Computed values

monoclinic hafnium(IV) oxide (P2₁/c), Mo_Hf, net spin 1 μB at charge -3 and 0 μB at charge -4, in a metastable form at charge -3
functional: HISS
remark: one charge is never the lowest (negative U); the host also self-traps holes; such values missed their lab check
emission FWHM at 0 K for hole capture in charge state -4: 0.49 eV

diamond cubic elemental silicon, Sb_Si-Nᵢ associate, net spin 0 μB at charge +2 and 1 μB at charge +1
functional: HSE06
remark: such values missed their lab check
free-to-bound emission linewidth at 0 K (electron capture in charge state +2): 0.05 eV

β-trisilicon tetranitride (P6₃/m), As_N, on the N site with 3 Si neighbours at a mean 1.74 Å, net spin 1 μB at charge -1 and 0 μB at charge -2, in a metastable form at charge -1
functional: HSE06
remark: one charge is never the lowest (negative U); such values missed their lab check
free-to-bound emission linewidth at 0 K (electron capture in charge state -1): 0.57 eV
emission FWHM at 0 K for hole capture in charge state -2: 0.49 eV

bixbyite diindium trioxide, Va_O-Va_O associate, net spin 1 μB at charge +3 and 0 μB at charge +2, in a metastable form at charge +3
functional: HSE06
remark: one charge is never the lowest (negative U); the pair isn't bound at some charges; such values missed their lab check
free-to-bound emission linewidth at 0 K (electron capture in charge state +3): 0.35 eV

4H-carborundum (P6₃mc), Va_C-Va_C associate, on the quasi-cubic site of C and the quasi-cubic site of C, net spin 1 μB at charge +1 and 0 μB at charge 0
functional: DD-r2SCAN
remark: such values missed their lab check
free-to-bound emission linewidth at 0 K (electron capture in charge state +1): 0.41 eV
emission FWHM at 0 K for hole capture in charge state 0: 0.39 eV

wurtzite gallium mononitride (P6₃mc), Va_Ga, net spin 3 μB at charge 0 and 2 μB at charge -1
functional: HISS
remark: the spin is unsure; such values missed their lab check
free-to-bound emission linewidth at 0 K (electron capture in charge state 0): 0.43 eV
emission FWHM at 0 K for hole capture in charge state -1: 0.41 eV

zinc-blende SiGe (F-43m), interstitial vanadium (V, which isn't a vacancy), an ordered alloy, net spin 3 μB at charge +2 and 4 μB at charge +1
functional: HSE06
remark: such values missed their lab check
free-to-bound emission linewidth at 0 K (electron capture in charge state +2): 0.04 eV
emission FWHM at 0 K for hole capture in charge state +1: 0.04 eV

indium gallium zinc oxide (P2/m), W_In, with its cations ordered, on the In site with 6 O neighbours at a mean 2.19 Å, net spin 0 μB at charge +3 and 1 μB at charge +2
functional: HSE06
remark: such values missed their lab check
emission FWHM at 0 K for hole capture in charge state +2: 0.36 eV

quartz (silicon(IV) oxide) (P3₂21), Hf_Si-Va_O associate, net spin 0 μB at charge 0 and 1 μB at charge -1
functional: r²SCAN
remark: the same atoms are lower as another defect; such values missed their lab check
emission FWHM at 0 K for hole capture in charge state -1: 0.60 eV

monoclinic zirconium(IV) oxide, Cr_Zr, net spin 2 μB at charge 0 and 3 μB at charge -1
functional: DD-r2SCAN
remark: such values missed their lab check
free-to-bound emission linewidth at 0 K (electron capture in charge state 0): 0.66 eV

β-gallium sesquioxide (C2/m), Li_Ga, on the Ga site with 6 O neighbours at a mean 2.00 Å, net spin 1 μB at charge -1 and 0 μB at charge -2, in a metastable form at charge -1
functional: HISS
remark: the host also self-traps holes; such values missed their lab check
emission FWHM at 0 K for hole capture in charge state -2: 0.54 eV